Calculated properties

H loss from AlH(N(CH3)3)* to form Al(N(CH3)3)* + H* on Al3Sc(111) (Al/Sc-terminated) by harmonic transition-state theory on rev-vdW-DF2 (remark: this method missed its lab check on barriers) -> log₁₀ of the forward rate constant k_f (s⁻¹) at 200 °C 10.3, log₁₀ of the forward rate constant k_f (s⁻¹) at 300 °C 10.8, log₁₀ of the forward rate constant k_f (s⁻¹) at 400 °C 11.2, log10 of the reverse rate constant in s⁻¹ at 300 °C, per site at unit coverages 8.2
Ru(CH3CH(CH2)CH3)Cl3* → Ru(CH3C(CH2)CH3)Cl3* + H* on the Al-terminated RuAl(100) surface by harmonic transition-state theory on r2SCAN+rVV10//rev-vdW-DF2 (remark: the same calculation in rev-vdW-DF2 missed its lab check on barriers; the barrier may be too low, as DFT didn't follow the whole path) -> log₁₀ of the forward rate constant k_f (s⁻¹) at 200 °C 8.8, log₁₀ of the forward rate constant k_f (s⁻¹) at 300 °C 9.5, log₁₀ of the forward rate constant k_f (s⁻¹) at 400 °C 10.0, log10 of the reverse rate constant in s⁻¹ at 300 °C, per site at unit coverages 11.2
cyclo[CH(SiCl3)CHCHCHCH](ads) → cyclo[CH(SiCl2)CHCHCHCH](ads) + Cl(ads) on the mixed Ru/Si-terminated (110) surface of CsCl-structured RuSi by harmonic transition-state theory on r2SCAN+rVV10//rev-vdW-DF2 (remark: the same calculation in rev-vdW-DF2 missed its lab check on barriers; DFT didn't follow the whole path) -> log₁₀ of the forward rate constant k_f (s⁻¹) at 200 °C -3.0, log₁₀ of the forward rate constant k_f (s⁻¹) at 300 °C -0.2, log₁₀ of the forward rate constant k_f (s⁻¹) at 400 °C 1.8, log10 of the reverse rate constant in s⁻¹ at 300 °C, per site at unit coverages -7.1, reactive sticking coefficient at 300 °C (log10) -6.2
reaction AlH3(N(CH3)3)* → AlH2(N(CH3)3)* + H* on Al/Ni-terminated NiAl(110) precovered with 22.4 Ni per nm², 0.94 nm² cell by harmonic transition-state theory on r2SCAN+rVV10//rev-vdW-DF2 (remark: the same calculation in rev-vdW-DF2 missed its lab check on clean surfaces' barriers; a bond is so stretched that an adsorbate may be little more than its pieces; may include the slab's own magnetism; an adsorbed state may be short-lived; it may split as it lands; may be too fast, as any rise to the separated fragments isn't counted) -> log₁₀ of the forward rate constant k_f (s⁻¹) at 200 °C 12.8, log₁₀ of the forward rate constant k_f (s⁻¹) at 300 °C 12.9, log₁₀ of the forward rate constant k_f (s⁻¹) at 400 °C 12.9
reaction NbI5* + SiI3* → NbI4* + SiI4* on the Si-terminated NbSi2(10-12) surface by harmonic transition-state theory on r2SCAN+rVV10//rev-vdW-DF2 (remark: the same calculation in rev-vdW-DF2 missed its lab check on barriers; close to its periodic image, so may depend on the cell's size; further bonds break past the saddle) -> log10 of the forward rate constant in s⁻¹ at 200 °C, per site at unit coverages 6.8, log10 of the forward rate constant in s⁻¹ at 300 °C, per site at unit coverages 7.9, log10 of the forward rate constant in s⁻¹ at 400 °C, per site at unit coverages 8.6
reaction Ru(dmbd)(CO)3* → Ru(CO)3* + dmbd* on Ru(0001) precovered with 3.8 NH per nm², 1.59 nm² cell, dmbd: 2,3-dimethylbutadiene by harmonic transition-state theory on r2SCAN+rVV10//rev-vdW-DF2 (remark: the same calculation in rev-vdW-DF2 missed its lab check on clean surfaces' barriers; a lower path may have been missed; only an estimate, as no saddle converged; may be too fast, as any rise to the separated fragments isn't counted) -> log₁₀ of the forward rate constant k_f (s⁻¹) at 200 °C -6.2, log₁₀ of the forward rate constant k_f (s⁻¹) at 300 °C -2.7, log₁₀ of the forward rate constant k_f (s⁻¹) at 400 °C -0.3, log10 of the reactive sticking coefficient at 300 °C, neglecting site blocking by the layer 0.0
formation of Ta(NH2)* and HF* from Ta(NH2)F* and H* on the nitrogen-terminated (10-11) facet of ε-TaN by harmonic transition-state theory on rev-vdW-DF2 (remark: this method missed its lab check on barriers; freeing the products takes more than this barrier; a much lower path may exist; a reactant or product has no intact minimum) -> log10 of the forward rate constant in s⁻¹ at 200 °C, per site at unit coverages -22.1, log10 of the forward rate constant in s⁻¹ at 300 °C, per site at unit coverages -15.7, log10 of the forward rate constant in s⁻¹ at 400 °C, per site at unit coverages -11.2
elementary step BH2Cl* + * → BHCl* + H* on Ni(111) by harmonic transition-state theory on optB88-vdW//rev-vdW-DF2 (remark: the same calculation in rev-vdW-DF2 missed its lab check on barriers) -> log₁₀ of the forward rate constant k_f (s⁻¹) at 200 °C 12.2, log₁₀ of the forward rate constant k_f (s⁻¹) at 300 °C 12.5, log₁₀ of the forward rate constant k_f (s⁻¹) at 400 °C 12.7, log10 of the reverse rate constant in s⁻¹ at 300 °C, per site at unit coverages 9.3, reactive sticking coefficient at 300 °C (log10) 0.0
the reaction CHCCCCH* → CHCCC* + CH* on Mo(110) by harmonic transition-state theory on rev-vdW-DF2 (remark: this method missed its lab check on barriers) -> log₁₀ of the forward rate constant k_f (s⁻¹) at 200 °C 8.0, log₁₀ of the forward rate constant k_f (s⁻¹) at 300 °C 9.0, log₁₀ of the forward rate constant k_f (s⁻¹) at 400 °C 9.6, log10 of the reverse rate constant in s⁻¹ at 300 °C, per site at unit coverages 2.0
C2H5* → C2H4* + H* on Al-terminated θ-CuAl2(001) with 10.9 N/nm² preadsorbed, 1.46 nm² cell by harmonic transition-state theory on optB88-vdW//rev-vdW-DF2 (remark: the same calculation in rev-vdW-DF2 missed its lab check on clean surfaces' barriers; the surface itself rearranges; may include a further rebuilding of the surface) -> log₁₀ of the forward rate constant k_f (s⁻¹) at 200 °C -1.5, log₁₀ of the forward rate constant k_f (s⁻¹) at 300 °C 1.0, log₁₀ of the forward rate constant k_f (s⁻¹) at 400 °C 2.7, log10 of the reverse rate constant in s⁻¹ at 300 °C, per site at unit coverages 9.0
the reaction TiCpCl3* → TiCl3* + (Cp)* on Al-terminated Al3Ti(110) by harmonic transition-state theory on optB88-vdW//rev-vdW-DF2 (remark: the same calculation in rev-vdW-DF2 missed its lab check on barriers; only an estimate, as no saddle converged) -> log₁₀ of the forward rate constant k_f (s⁻¹) at 200 °C 5.4, log₁₀ of the forward rate constant k_f (s⁻¹) at 300 °C 6.6, log₁₀ of the forward rate constant k_f (s⁻¹) at 400 °C 7.4, log10 of the reverse rate constant in s⁻¹ at 300 °C, per site at unit coverages 4.0, reactive sticking coefficient at 300 °C (log10) -1.3
reaction Rh(C2H4)2(Cp)* → Rh(cyclo[CCHCHCHCH])(C2H4)2* + H* on Rh(111) precovered with 5.1 O per nm², 1.57 nm² cell by harmonic transition-state theory on RPBE//rev-vdW-DF2 (remark: may be too fast, as any rise to the separated fragments isn't counted) -> log₁₀ of the forward rate constant k_f (s⁻¹) at 200 °C 5.2, log₁₀ of the forward rate constant k_f (s⁻¹) at 300 °C 6.5, log₁₀ of the forward rate constant k_f (s⁻¹) at 400 °C 7.4
the reaction IrF6* + Zn* → IrF5* + ZnF* on Ir(111) by harmonic transition-state theory on optB88-vdW//rev-vdW-DF2 (remark: the same calculation in rev-vdW-DF2 missed its lab check on barriers) -> log10 of the forward rate constant in s⁻¹ at 200 °C, per site at unit coverages 12.3, log10 of the forward rate constant in s⁻¹ at 300 °C, per site at unit coverages 12.2, log10 of the forward rate constant in s⁻¹ at 400 °C, per site at unit coverages 12.2, log10 of the reverse rate constant in s⁻¹ at 300 °C, per site at unit coverages -1.4
elementary step SiI2OH* + * → SiIOH* + I* on Mo3Si(110) with Si termination by harmonic transition-state theory on RPBE//rev-vdW-DF2 -> log₁₀ of the forward rate constant k_f (s⁻¹) at 200 °C 10.5, log₁₀ of the forward rate constant k_f (s⁻¹) at 300 °C 10.9, log₁₀ of the forward rate constant k_f (s⁻¹) at 400 °C 11.1, log10 of the reverse rate constant in s⁻¹ at 300 °C, per site at unit coverages 11.2
CH3CH2CH2C* dissociation into CH3CH2CHC* and H* on the Si-terminated C49-TiSi2(021) surface (a < c < b) by harmonic transition-state theory on RPBE//rev-vdW-DF2 -> log₁₀ of the forward rate constant k_f (s⁻¹) at 200 °C 0.3, log₁₀ of the forward rate constant k_f (s⁻¹) at 300 °C 2.4, log₁₀ of the forward rate constant k_f (s⁻¹) at 400 °C 3.9, log10 of the reverse rate constant in s⁻¹ at 300 °C, per site at unit coverages 5.2
the reaction AlH(CH3)Cl* → Al(CH3)Cl* + H* on Al-terminated γ-TiAl(110) by harmonic transition-state theory on RPBE//rev-vdW-DF2 -> log₁₀ of the forward rate constant k_f (s⁻¹) at 200 °C 12.5, log₁₀ of the forward rate constant k_f (s⁻¹) at 300 °C 12.7, log₁₀ of the forward rate constant k_f (s⁻¹) at 400 °C 12.8, log10 of the reverse rate constant in s⁻¹ at 300 °C, per site at unit coverages 8.7, reactive sticking coefficient at 300 °C (log10) 0.0